[rev-vdW-DF2] hydrogen adatom on oxygen-precovered rhodium (111) (11.9 × 10¹⁴ O atoms/cm²), slab area 1.01 × 10⁻¹⁴ cm² per cell: nearest surface Rh distance from adsorbate H = 1.80 Å